Computed values

According to r²SCAN, PdNiCu<sub>4</sub> [#123] has a calculated band gap of 0.00 eV.